Computed values

LAK on r²SCAN geometries run on amorphous InGaZnO4, In atom (bonded to 5 O and 1 H; to 6 O without the defect; 1.98 Å from the defect) at an O vacancy holding one H (charge -1; as H on metal; the missing O was bonded to 2 In, 1 Ga and 1 Zn; nearest metals In at 2.1 Å, Ga at 2.1 Å, Zn at 2.2 Å, In at 2.3 Å and Zn at 3.3 Å) (remark: such values missed their lab check, which had only other elements; a learned potential made the glass; it may ionize in a larger cell; metals trap two of the electrons, and in HSE06 such forms are almost never as stable as charge +1) finished: ¹¹⁵In nuclear quadrupole coupling constant (C_Q) = 138 MHz
r²SCAN+rVV10 run on adsorbate-free Si(001)-(2x1), band of the Si-Si stretch of SiH bonded to two Cl and Si (mixed with the motion of the slab's own bonds; symmetric Si-Cl stretch of Cl bonded to Si; one mode per cell) at the reacting site after the step SiH2Cl2(g) → SiHCl2* + H* (at the two atoms of one dimer (bare Si and bare Si)), 2.4 nm² per periodic cell (remark: the product may have lower forms) finished: mean bond distance of the stretching bonds = 2.319 Å, interatomic force constant along the bond axis, from the Cartesian Hessian = 9.9 eV/Å², band composition (share of the assigned motion) = 29 %
rev-vdW-DF2 run on conversion of adsorbed CH2C(C)NCHC and adsorbed oxygen into adsorbed CHC(C)NCHC and adsorbed OH on Ni(111) (remark: not checked against measurements) finished: surface reaction energy ΔE, each adsorbate in its own cell = 0.31 eV
r²SCAN+rVV10 run on (100)-oriented copper with a clean surface, etch step CH3Cl(g) → CH3 (on 2 Cu) + Cl (on 4 Cu) (CH3Cl breaking its C-Cl bond), 1.01 nm² slab cell (remark: not checked against measurements) finished: activation barrier relative to the adsorbed state = 0.61 eV, relative energy of the transition state, with the separated reactants as zero = 0.09 eV, energy barrier for the back reaction = 2.00 eV, overall activation barrier (maximum energy increase from any state to a subsequent one) = 0.61 eV